Computed values

2-atom Pd cluster on the Al(111) surface (lowest-energy structure lying parallel to the surface) was studied in r²SCAN+rVV10, where its minimum Pd–Pd distance within the cluster equals 2.84 Å, its min. distance to a surface aluminum atom equals 2.37 Å, its total Hirshfeld spin moment of the cluster equals 0.0 μ_B and its cluster/support interaction energy with the isolated cluster kept at its adsorbed geometry (positive for attraction) equals 8.21 eV. Within r²SCAN+rVV10, the Pd_n cluster (n = 4) adsorbed on a 1T-phase HfS2 monolayer (most stable structure that is 3D or stands on the surface) is found to have a minimum Pd–Pd distance within the cluster of 2.61 Å, a min. distance to a surface sulfur atom of 2.28 Å, a cluster charge by Bader (QTAIM) partitioning of 0.09 e, a total Hirshfeld spin moment of the cluster of 0.0 μ_B and a cluster/support interaction energy with the isolated cluster kept at its adsorbed geometry (positive for attraction) of 5.52 eV. Within PBEsol, a supported Pd_2 cluster on θ-TaN(0001) terminated by a complete NH layer at the next N positions (lowest-energy structure lying parallel to the surface) (remark: the flat form may be barely stable, or a saddle; an idealized termination; the flat form isn't level) is found to have a minimum Pd–Pd distance within the cluster of 2.52 Å, a min. distance to a surface hydrogen atom of 1.78 Å, a cluster charge by Bader (QTAIM) partitioning of -0.14 e, a total Hirshfeld spin moment of the cluster of 0.0 μ_B and a cluster/support interaction energy with the isolated cluster kept at its adsorbed geometry (positive for attraction) of 1.95 eV.